Calculated properties

Within rev-vdW-DF2, Rh(C2H5)Cl2* dissociation into RhCl2* and C2H5* on Rh(111) (remark: this method puts whole depositions too far uphill) is found to have a reaction energy at infinite separation of the adsorbed species of -0.04 eV.

Within CCSD(T)//ωB97X-D3(BJ), the reaction SiOI2(g) + e⁻ → SiI2⁺(g) + O⁻(g) + e⁻ (remark: not checked against measurements) is found to have a 0 K thermochemical threshold energy of 12.78 eV.

The reaction O-[C3H9Si]* + MoOF4 → O-MoOF3* + [C3H9Si]F at a full inhibitor layer of (dimethylamino)trimethylsilane (bound by SiMe3(NMe2) + H* → SiC3H9* + C2H7N; 2.7 per nm²) on OH-terminated amorphous Al2O3 (7.2 OH nm⁻²) (at a gas pressure of 10 Pa, in a 1.11 nm² simulation cell) was studied in transition-state theory on r2SCAN+rVV10 (remark: not checked against measurements; an unconfirmed saddle; one patch of a glass that a learned potential made; the slab has a lower form; with estimated vibrations), where its log10(ν / s⁻¹) of the reaction out of the adsorbed state at 400 °C equals 11.9 and its log10 of the rate constant from the adsorbed state in s⁻¹ at 400 °C equals 4.6.

Within optB88-vdW//r2SCAN+rVV10, MoCl5 adsorbed on a full inhibitor layer of acetic acid (bound by AcOH + OH* → C2H3O2* + H2O; 3.4 per nm²), less one molecule per cell, on OH-terminated amorphous SiO2 (4.1 OH nm⁻²) (1.45 nm² surface unit cell) (remark: not checked against measurements; one patch of a glass that a learned potential made; the slab has a lower form) is found to have an adsorption energy for molecular (undissociated) adsorption, negative if favourable of -1.15 eV.

Within GGA-PBEsol, (0001) cleavage with H occupying interstitial sites on the fracture plane in hexagonal cobalt (P63/mmc) (1 H per primitive in-plane unit cell (planar density 19.12 × 10¹⁴ cm⁻²), electrically neutral cell, fracture plane between layers originally 1.98 Å apart) is found to have a maximum local magnetic moment at large rigid separation of 1.76 μB.

Al+Ta co-substituted ZrO2 with the tetragonal P42/nmc structure (cation-site fractions: 6.25% Al, 6.25% Ta) (epitaxially strained to the (001) plane of the polar phase at -2% biaxial strain, in its own lowest-energy orientation, single Zr28Al2Ta2O64 SQS) was studied in r2SCAN+rVV10 (remark: the tetragonal cell is distorted, and is tetragonal only on average), where its volumetric mass density equals 6.375 g cm⁻³ and its effective frequency of the polar phonons equals 249 cm-1.

Within r2SCAN-D4//rev-vdW-DF2, solid In(C9H19N)(C3HF6O)3 (C9H19N has SMILES CC1(C)CCCC(C)(C)N1, C3HF6O has SMILES [O-]C(C(F)(F)F)C(F)(F)F) (molecular crystal, space group P21/c, 4 formula units per primitive cell) (remark: the same calculation in rev-vdW-DF2 missed its lab check on differences between like compounds; melting and decomposition are ignored; this method overstates metal-organics' vapor pressures, on average over tenfold; a very soft mode may overstate the entropy and pressure) is found to have a log10(p_vap/Pa) at 25 °C of -2.3, a log10(p_vap/Pa) at 75 °C of 0.8, a log10(p_vap/Pa) at 125 °C of 3.2, a log10(p_vap/Pa) at 175 °C of 5.0 and a sublimation temperature T_sub at a vapour pressure of 1 mmHg of 374 K.

Within TASK on r2SCAN+rVV10 geometries, an MFM capacitor at V = 0 (film: Pca21 HfO2 (111), both electrodes: WN (0001) with N termination) (6 cation layers thick, NiAs-type WN strained to match the film, abrupt interfaces, single domain, polarization referenced to cubic fluorite) (remark: the same calculation in r2SCAN+rVV10 missed its lab check; the electrode is strained by up to 5.0%; an electrode reconstructed; includes any change in the interface's bonding) is found to have a change in electron Schottky barrier height on polarization reversal (P away from minus toward the electrode) of -0.89 eV.

Within r2SCAN molecular dynamics, one impact of a neutral 50 eV Ar atom on bare Si0.5Ge0.5(100), with buckled dimers (p(2×2)) (incident at 75° from the normal, on a line that passes 1.98 Å from Ge at the top and 1.95 Å from Si 0.9 Å below the top, slab at 0 K, depths below the host's highest atom, negative above it) (remark: one trajectory, not a mean) is found to have an E_kin of the slab at 156.2 fs of 0.51 eV.

Within HSE06 on r2SCAN+rVV10 geometries, Ge-doped antipolar orthorhombic Pbca ZrO2 with 6.25% of the cation sites occupied by Ge (epitaxially strained to the (001) plane of the polar phase at 0% biaxial strain, in its own lowest-energy orientation, single Zr30Ge2O64 SQS) (remark: not checked against measurements) is found to have a theoretical VBM–CBM gap (counting any defect levels) of 4.93 eV.

the prereaction complex for MoOF4(g) + SiCl(OSiH3)3(g) → MoOClF3(g) + SiF(OSiH3)3(g) (singlet; second reactant: a molecular model of a chloride; surface modeled: silica) was studied in ωB97M-V//ωB97X-D3(BJ) (remark: not checked against measurements), where its enthalpy minus the summed enthalpies of the isolated reactants, all at 298 K equals -54.1 kJ mol⁻¹.

the aqueous cleavage of the Si-Si bond of SiH(OH)-Si on an edge of a ten-atom cage cut from silicon and capped with H, as on a (100) face (a cluster model of silicon) by OH⁻ (3 further explicit waters, etchant at 1 mol/L, associative path) was studied in LC-ωPBE-D3(BJ)/SMD//B3LYP-D4 (remark: this method missed its lab check; the change with temperature is unreliable), where its log10 of the pseudo-first-order Eyring rate constant per bond in s⁻¹ at 80 °C and 1 mol/L etchant equals 3.7.